DFT results

crystal & space group & method & theoretical band gap [eV] & measured \\
\hline
Bi2SeS2 & R-3m & HSE06 hybrid DFT & 1.22 & - \\
MgHfN2 & R-3m & evGW0 & 2.45 & - \\
rhombohedral perovskite AlBiO3 & - & an optimally tuned hybrid with spin-orbit coupling & 4.09 & - \\
α-Bi2Te3 & - & HSE06 hybrid DFT & 0.85 & band gap = 0.13 eV (tetradymite-type, 300 K) \\